According to harmonic transition-state theory on rev-vdW-DF2, the reaction chd* → cyclo[CH2CHCHCHCHCH]* + H* on Ru(0001) precovered with 5.9 CH3 per nm² (1.02 nm² cell, chd: 1,3-cyclohexadiene) (remark: this method missed its lab check on clean surfaces' barriers; may be too fast, as any rise to the separated fragments isn't counted) has a log₁₀ of the forward rate constant kf (s⁻¹) at 200 °C of 11.3, a log₁₀ of the forward rate constant kf (s⁻¹) at 300 °C of 11.7 and a log₁₀ of the forward rate constant kf (s⁻¹) at 400 °C of 11.9.
At the harmonic transition-state theory on r2SCAN+rVV10//rev-vdW-DF2 level, loss of one Cl atom from adsorbed AlClF2 to the surface, forming AlF2* and Cl*, on Al-terminated Ni2Al3(10-11) (remark: the same calculation in rev-vdW-DF2 missed its lab check on barriers) shows a log₁₀ of the forward rate constant kf (s⁻¹) at 200 °C of 7.4, a log₁₀ of the forward rate constant kf (s⁻¹) at 300 °C of 8.4, a log₁₀ of the forward rate constant kf (s⁻¹) at 400 °C of 9.2, a log10 of the reverse reaction rate per site in s⁻¹ at unit coverages and 300 °C of 10.3 and a log10 γ at 300 °C, γ = reaction probability per gas-surface collision of 0.0.
At the harmonic transition-state theory on optB88-vdW//rev-vdW-DF2 level, RhCl(CO)2(a) → Rh(CO)2(a) + Cl(a) on the Rh(111) surface with a preadsorbed zinc density of 15.9 atoms/nm² (cell cross-section 1.01 nm^2) (remark: the same calculation in rev-vdW-DF2 missed its lab check on clean surfaces' barriers; it may split as it lands; may be too fast, as any rise to the separated fragments isn't counted) shows a log₁₀ of the forward rate constant kf (s⁻¹) at 200 °C of 12.0, a log₁₀ of the forward rate constant kf (s⁻¹) at 300 °C of 12.1 and a log₁₀ of the forward rate constant kf (s⁻¹) at 400 °C of 12.2.
According to harmonic transition-state theory on optB88-vdW//rev-vdW-DF2, the elementary step Ru(C2H5)Cl(CO)3* → RuCl(CO)3* + C2H5* on RuAl(110) with mixed Al/Ru termination (remark: the same calculation in rev-vdW-DF2 missed its lab check on barriers; a ligand is bound by another atom than usual) has a log₁₀ of the forward rate constant kf (s⁻¹) at 200 °C of -3.4, a log₁₀ of the forward rate constant kf (s⁻¹) at 300 °C of -0.5 and a log₁₀ of the forward rate constant kf (s⁻¹) at 400 °C of 1.5.
At the harmonic transition-state theory on optB88-vdW//rev-vdW-DF2 level, the reaction TiI4* + SiCl3* → TiI3* + SiCl3I* on Si-terminated C49-TiSi2(021) (axes a < c < b) (remark: the same calculation in rev-vdW-DF2 missed its lab check on barriers; the surface itself rearranges; the barrier may be too low, as DFT didn't follow the whole path) shows a log10 of the forward rate constant in site⁻¹ s⁻¹ at 200 °C and unit coverages of -3.0, a log10 of the forward rate constant in site⁻¹ s⁻¹ at 300 °C and unit coverages of -0.2, a log10 of the forward rate constant in site⁻¹ s⁻¹ at 400 °C and unit coverages of 1.8 and a log10 of the reverse reaction rate per site in s⁻¹ at unit coverages and 300 °C of 7.1.
According to harmonic transition-state theory on r2SCAN+rVV10//rev-vdW-DF2, the reaction Ir(MeCp)(cod)* → Ir(cyclo[CCH2CH2CHCHCH2CH2CH])(MeCp)* + H* on Ir(111) precovered with 3.7 NH per nm² (1.61 nm² cell, cod: 1,5-cyclooctadiene) (remark: the same calculation in rev-vdW-DF2 missed its lab check on clean surfaces' barriers; the layer has a lower arrangement that the search missed; the search may have missed a lower arrangement of the layer; may be too fast, as any rise to the separated fragments isn't counted) has a log₁₀ of the forward rate constant kf (s⁻¹) at 200 °C of 4.5, a log₁₀ of the forward rate constant kf (s⁻¹) at 300 °C of 5.9 and a log₁₀ of the forward rate constant kf (s⁻¹) at 400 °C of 7.0.
According to harmonic transition-state theory on RPBE//rev-vdW-DF2, the reaction Cu(CF3C(O)CC(CF3)O)(cod)* → Cu(cod)* + CF3C(O)CC(CF3)O* on Al/Cu-terminated θ-CuAl2(101) (cod: 1,5-cyclooctadiene) (remark: the saddle has no imaginary mode on a rigid slab) has a log₁₀ of the forward rate constant kf (s⁻¹) at 200 °C of 11.2, a log₁₀ of the forward rate constant kf (s⁻¹) at 300 °C of 11.5, a log₁₀ of the forward rate constant kf (s⁻¹) at 400 °C of 11.6 and a log10 of the reverse reaction rate per site in s⁻¹ at unit coverages and 300 °C of 7.3.
According to harmonic transition-state theory on r2SCAN+rVV10//rev-vdW-DF2, the reaction MoH2(EtCp)2* + H* → MoH(EtCp)2* + H2* on Mo(110) precovered with 9.1 H per nm² (1.75 nm² cell) (remark: the same calculation in rev-vdW-DF2 missed its lab check on clean surfaces' barriers; an adsorbate's ring lies on the surface, and has nearly left its metal; the barrier may be too high, as the path starts above the reactants' lowest state; may be too fast, as any rise to the separated fragments isn't counted) has a log10 of the forward rate constant in site⁻¹ s⁻¹ at 200 °C and unit coverages of -15.0, a log10 of the forward rate constant in site⁻¹ s⁻¹ at 300 °C and unit coverages of -10.1 and a log10 of the forward rate constant in site⁻¹ s⁻¹ at 400 °C and unit coverages of -6.6.
According to harmonic transition-state theory on optB88-vdW//rev-vdW-DF2, the reaction Ta(CH3O)(NH3)* → Ta(CH3O)(NH2)* + H* on N-terminated ε-TaN(10-11) (remark: the same calculation in rev-vdW-DF2 missed its lab check on barriers) has a log₁₀ of the forward rate constant kf (s⁻¹) at 200 °C of 8.5, a log₁₀ of the forward rate constant kf (s⁻¹) at 300 °C of 9.2, a log₁₀ of the forward rate constant kf (s⁻¹) at 400 °C of 9.7 and a log10 of the reverse reaction rate per site in s⁻¹ at unit coverages and 300 °C of -4.9.
According to harmonic transition-state theory on r2SCAN+rVV10//rev-vdW-DF2, the reaction Si3H8* → SiH3SiHSiH3* + H* on Si-terminated MnP-type RhSi(011) (axes b < a < c) precovered with 4.4 PF3 per nm² (cell cross-section 1.58 nm^2) (remark: the same calculation in rev-vdW-DF2 missed its lab check on clean surfaces' barriers; it may split as it lands) has a log₁₀ of the forward rate constant kf (s⁻¹) at 200 °C of 7.7, a log₁₀ of the forward rate constant kf (s⁻¹) at 300 °C of 8.2 and a log₁₀ of the forward rate constant kf (s⁻¹) at 400 °C of 8.5.
At the harmonic transition-state theory on rev-vdW-DF2 level, the reaction Al(C2H5)3* → Al(C2H5)2* + C2H5* on Al/Co-terminated CoAl(110) precovered with 17.6 Co per nm² (0.91 nm² cell) (remark: this method missed its lab check on clean surfaces' barriers; an adsorbed state may be short-lived; it may split as it lands; the barrier may be far too high, as the path may not begin at the reactant's lowest pose; the barrier may be far too high, as the top wasn't joined to the reactant; the barrier may be too low, as DFT didn't follow the whole path; no saddle, as the path falls straight to the products; may be too fast, as any rise to the separated fragments isn't counted) shows a log₁₀ of the forward rate constant kf (s⁻¹) at 200 °C of 3.5, a log₁₀ of the forward rate constant kf (s⁻¹) at 300 °C of 4.8 and a log₁₀ of the forward rate constant kf (s⁻¹) at 400 °C of 5.8.
According to harmonic transition-state theory on r2SCAN+rVV10//rev-vdW-DF2, the reaction SiHI2* → SiHI* + I* on Si-terminated Mo5Si3(110) (remark: the same calculation in rev-vdW-DF2 missed its lab check on barriers) has a log₁₀ of the forward rate constant kf (s⁻¹) at 200 °C of 7.4, a log₁₀ of the forward rate constant kf (s⁻¹) at 300 °C of 8.3, a log₁₀ of the forward rate constant kf (s⁻¹) at 400 °C of 8.9 and a log10 of the reverse reaction rate per site in s⁻¹ at unit coverages and 300 °C of 3.1.
At the harmonic transition-state theory on RPBE//rev-vdW-DF2 level, the reaction Hf(N(CH3)2)3Cp(NH)* → Hf(HN(CH3)2)(N(CH3)2)2CpN* on Hf/N-terminated HfN(100) shows a log₁₀ of the forward rate constant kf (s⁻¹) at 200 °C of -5.4, a log₁₀ of the forward rate constant kf (s⁻¹) at 300 °C of -1.9, a log₁₀ of the forward rate constant kf (s⁻¹) at 400 °C of 0.5 and a log₁₀ of the backward rate constant kb (s⁻¹) at 300 °C of 1.6.
According to harmonic transition-state theory on optB88-vdW//rev-vdW-DF2, the reaction Al(CH3)ClI* → Al(CH3)I* + Cl* on Al-terminated D023-ZrAl3(110) (remark: the same calculation in rev-vdW-DF2 missed its lab check on barriers) has a log₁₀ of the forward rate constant kf (s⁻¹) at 200 °C of 11.7, a log₁₀ of the forward rate constant kf (s⁻¹) at 300 °C of 11.9, a log₁₀ of the forward rate constant kf (s⁻¹) at 400 °C of 12.0, a log10 of the reverse reaction rate per site in s⁻¹ at unit coverages and 300 °C of 11.7 and a log10 γ at 300 °C, γ = reaction probability per gas-surface collision of 0.0.
According to harmonic transition-state theory on optB88-vdW//rev-vdW-DF2, Mo(NH3)P(PF3)2* → MoP(PF3)2* + NH3* on the Mo/N-terminated β-Mo2N(001) surface (remark: the same calculation in rev-vdW-DF2 missed its lab check on barriers) has a log₁₀ of the forward rate constant kf (s⁻¹) at 200 °C of 2.0, a log₁₀ of the forward rate constant kf (s⁻¹) at 300 °C of 3.9 and a log₁₀ of the forward rate constant kf (s⁻¹) at 400 °C of 5.3.
According to harmonic transition-state theory on r2SCAN+rVV10//rev-vdW-DF2, the reaction Al(dmap)(CH3)* → Al(dmap)* + CH3* on Al/Cu-terminated η2-CuAl(001) (axes b < c < a) (dmap: 1-dimethylamino-2-propoxide) (remark: the same calculation in rev-vdW-DF2 missed its lab check on barriers; the barrier may be too low, as DFT didn't follow the whole path) has a log₁₀ of the forward rate constant kf (s⁻¹) at 200 °C of 4.0, a log₁₀ of the forward rate constant kf (s⁻¹) at 300 °C of 5.6, a log₁₀ of the forward rate constant kf (s⁻¹) at 400 °C of 6.7 and a log10 of the reverse reaction rate per site in s⁻¹ at unit coverages and 300 °C of 4.4.
According to harmonic transition-state theory on RPBE//rev-vdW-DF2, the reaction Al(C2H5)2* + NiCl2* → Al(C2H5)2Cl* + NiCl* on Al-terminated NiAl(100) has a log10 of the forward rate constant in site⁻¹ s⁻¹ at 200 °C and unit coverages of 4.4, a log10 of the forward rate constant in site⁻¹ s⁻¹ at 300 °C and unit coverages of 5.8, a log10 of the forward rate constant in site⁻¹ s⁻¹ at 400 °C and unit coverages of 6.7 and a log10 of the reverse reaction rate per site in s⁻¹ at unit coverages and 300 °C of 7.1.
According to harmonic transition-state theory on optB88-vdW//rev-vdW-DF2, dissociation of adsorbed cyclo[CH(O)CHCHCHCHCH] into cyclo[CCHCH(O)CHCHCH]* and H* on W(110) (remark: the same calculation in rev-vdW-DF2 missed its lab check on barriers) has a log₁₀ of the forward rate constant kf (s⁻¹) at 200 °C of 7.1, a log₁₀ of the forward rate constant kf (s⁻¹) at 300 °C of 8.1, a log₁₀ of the forward rate constant kf (s⁻¹) at 400 °C of 8.9 and a log10 of the reverse reaction rate per site in s⁻¹ at unit coverages and 300 °C of 3.3.
At the harmonic transition-state theory on optB88-vdW//rev-vdW-DF2 level, the elementary step AlH(CH3)2* → AlH(CH3)* + CH3* on RhAl(110) (Al/Rh termination) precovered with 7.9 CH3 per nm² (cell cross-section 1.01 nm^2) (remark: the same calculation in rev-vdW-DF2 missed its lab check on clean surfaces' barriers; the surface itself rearranges; the layer rearranges into a higher form than its reference, and a lower one may exist) shows a log₁₀ of the forward rate constant kf (s⁻¹) at 200 °C of -4.4, a log₁₀ of the forward rate constant kf (s⁻¹) at 300 °C of -1.9, a log₁₀ of the forward rate constant kf (s⁻¹) at 400 °C of -0.1, a log10 of the reverse reaction rate per site in s⁻¹ at unit coverages and 300 °C of 5.0 and a log10 of the reactive sticking coefficient at 300 °C, neglecting site blocking by the layer of -13.9.
According to harmonic transition-state theory on rev-vdW-DF2, the reaction SiF* + H* → HF* + Si* on Pt(111) (remark: this method missed its lab check on barriers) has a log10 of the forward rate constant in site⁻¹ s⁻¹ at 200 °C and unit coverages of -9.0, a log10 of the forward rate constant in site⁻¹ s⁻¹ at 300 °C and unit coverages of -5.2, a log10 of the forward rate constant in site⁻¹ s⁻¹ at 400 °C and unit coverages of -2.4 and a log10 of the reverse reaction rate per site in s⁻¹ at unit coverages and 300 °C of 10.2.
According to harmonic transition-state theory on r2SCAN+rVV10//rev-vdW-DF2, the reaction Sc(MeCp)* → Sc(cyclo[C(CH2)CHCHCHCH])* + H* on Sc/Si-terminated ScSi(010) (axes c < a < b) (remark: the same calculation in rev-vdW-DF2 missed its lab check on barriers; the barrier may be too low, as DFT didn't follow the whole path) has a log₁₀ of the forward rate constant kf (s⁻¹) at 200 °C of 8.0, a log₁₀ of the forward rate constant kf (s⁻¹) at 300 °C of 8.7, a log₁₀ of the forward rate constant kf (s⁻¹) at 400 °C of 9.3 and a log10 of the reverse reaction rate per site in s⁻¹ at unit coverages and 300 °C of 5.2.
At the harmonic transition-state theory on r2SCAN+rVV10//rev-vdW-DF2 level, the reaction Si3H8* → SiH3SiH2SiH2* + H* on Si-terminated HfSi(210) (axes b < c < a) (remark: the same calculation in rev-vdW-DF2 missed its lab check on barriers; an adsorbate has partly split) shows a log₁₀ of the forward rate constant kf (s⁻¹) at 200 °C of 10.7, a log₁₀ of the forward rate constant kf (s⁻¹) at 300 °C of 11.1, a log₁₀ of the forward rate constant kf (s⁻¹) at 400 °C of 11.5 and a log10 of the reverse reaction rate per site in s⁻¹ at unit coverages and 300 °C of 8.9.
At the harmonic transition-state theory on optB88-vdW//rev-vdW-DF2 level, cleavage of SiH3CH3* into SiH2CH3* + H* on a Mo3Si(110) slab terminated by Si and pre-covered by 7.4 CH3 per nm² (cell cross-section 1.35 nm^2) (remark: the same calculation in rev-vdW-DF2 missed its lab check on clean surfaces' barriers; the layer rearranges into a higher form than its reference, and a lower one may exist; the layer has a lower arrangement that the search missed) shows a log₁₀ of the forward rate constant kf (s⁻¹) at 200 °C of 10.8, a log₁₀ of the forward rate constant kf (s⁻¹) at 300 °C of 11.2 and a log₁₀ of the forward rate constant kf (s⁻¹) at 400 °C of 11.5.
At the harmonic transition-state theory on RPBE//rev-vdW-DF2 level, CoCl2* → CoCl* + Cl* on Si-terminated CoSi2(111) with 9.0 Cl nm⁻² preadsorbed (cell cross-section 1.12 nm^2) (remark: the surface itself rearranges; the layer rearranges into a higher form than its reference, and a lower one may exist; an adsorbed state may be short-lived; the saddle has no imaginary mode on a rigid slab; may include a further rebuilding of the surface; the saddle is mainly another motion than the bond's breaking; the reactant is unbound in this method, so this means little) shows a log₁₀ of the forward rate constant kf (s⁻¹) at 200 °C of 4.2, a log₁₀ of the forward rate constant kf (s⁻¹) at 300 °C of 5.7 and a log₁₀ of the forward rate constant kf (s⁻¹) at 400 °C of 6.7.
According to harmonic transition-state theory on RPBE//rev-vdW-DF2, the reaction NH* + O* → OH* + N* on Si/Ti-terminated Ti5Si3(0001) (remark: the program warned about an electronic state; an adsorbed atom has sunk below the surface; a much lower path may exist) has a log10 of the forward rate constant in site⁻¹ s⁻¹ at 200 °C and unit coverages of -17.7, a log10 of the forward rate constant in site⁻¹ s⁻¹ at 300 °C and unit coverages of -12.4, a log10 of the forward rate constant in site⁻¹ s⁻¹ at 400 °C and unit coverages of -8.6 and a log10 of the reverse reaction rate per site in s⁻¹ at unit coverages and 300 °C of -15.5.
At the harmonic transition-state theory on r2SCAN+rVV10//rev-vdW-DF2 level, the reaction cyclo[CH(SiH)CHCHCHCH]* → (Cp)* + SiH* on Mo/Si-terminated tetragonal MoSi2(110) (remark: the same calculation in rev-vdW-DF2 missed its lab check on barriers) shows a log₁₀ of the forward rate constant kf (s⁻¹) at 200 °C of 5.5, a log₁₀ of the forward rate constant kf (s⁻¹) at 300 °C of 7.0, a log₁₀ of the forward rate constant kf (s⁻¹) at 400 °C of 8.1 and a log10 of the reverse reaction rate per site in s⁻¹ at unit coverages and 300 °C of 6.4.
At the harmonic transition-state theory on r2SCAN+rVV10//rev-vdW-DF2 level, the reaction CCHCHCHCC* → CCHCHCHC* + C* on Si-terminated TiSi(210) (axes b < c < a) (remark: the same calculation in rev-vdW-DF2 missed its lab check on barriers) shows a log₁₀ of the forward rate constant kf (s⁻¹) at 200 °C of -0.1, a log₁₀ of the forward rate constant kf (s⁻¹) at 300 °C of 2.2 and a log₁₀ of the forward rate constant kf (s⁻¹) at 400 °C of 3.8.
At the harmonic transition-state theory on optB88-vdW//rev-vdW-DF2 level, the reaction ZrF* + H* → Zr* + HF* on Si-terminated ZrSi2(021) (axes c < a < b) (remark: the same calculation in rev-vdW-DF2 missed its lab check on barriers; the saddle is only one stage's, and another may be higher; DFT didn't follow the whole path) shows a log10 of the forward rate constant in site⁻¹ s⁻¹ at 200 °C and unit coverages of -15.7, a log10 of the forward rate constant in site⁻¹ s⁻¹ at 300 °C and unit coverages of -10.6, a log10 of the forward rate constant in site⁻¹ s⁻¹ at 400 °C and unit coverages of -7.0 and a log10 of the reverse reaction rate per site in s⁻¹ at unit coverages and 300 °C of 12.2.
According to harmonic transition-state theory on RPBE//rev-vdW-DF2, the reaction SiH2I2* → SiHI2* + H* on Si-terminated tetragonal WSi2(112) precovered with 4.8 CH3 per nm² (1.24 nm² cell) (remark: the surface itself rearranges; the layer rearranges into a higher form than its reference, and a lower one may exist; the reactant is unbound in this method, so this means little) has a log₁₀ of the forward rate constant kf (s⁻¹) at 200 °C of -8.7, a log₁₀ of the forward rate constant kf (s⁻¹) at 300 °C of -4.9 and a log₁₀ of the forward rate constant kf (s⁻¹) at 400 °C of -2.3.
At the harmonic transition-state theory on r2SCAN+rVV10//rev-vdW-DF2 level, the reaction Ti(N(CH3)2)Cp(NH)* + H* → TiCp(NH)* + HN(CH3)2* on N/Ti-terminated TiN(100) (remark: the same calculation in rev-vdW-DF2 missed its lab check on barriers; the saddle is only one stage's, and another may be higher; DFT didn't follow the whole path) shows a log10 of the forward rate constant in site⁻¹ s⁻¹ at 200 °C and unit coverages of -5.7, a log10 of the forward rate constant in site⁻¹ s⁻¹ at 300 °C and unit coverages of -2.4, a log10 of the forward rate constant in site⁻¹ s⁻¹ at 400 °C and unit coverages of -0.1 and a log10 of the reverse reaction rate per site in s⁻¹ at unit coverages and 300 °C of 4.1.
At the harmonic transition-state theory on RPBE//rev-vdW-DF2 level, the reaction Sc(Me-amd)3* → Sc(Me-amd)2* + Me-amd* on Al/Sc-terminated Al3Sc(111) precovered with 6.9 CH3 per nm² (2.03 nm² cell, Me-amd: N,N'-dimethylacetamidinate) (remark: the layer rearranges into a higher form than its reference, and a lower one may exist; no saddle, and the path may rise further; may be too fast, as any rise to the separated fragments isn't counted; the reactant is unbound in this method, so this means little) shows a log₁₀ of the forward rate constant kf (s⁻¹) at 200 °C of -28.0, a log₁₀ of the forward rate constant kf (s⁻¹) at 300 °C of -21.7 and a log₁₀ of the forward rate constant kf (s⁻¹) at 400 °C of -17.4.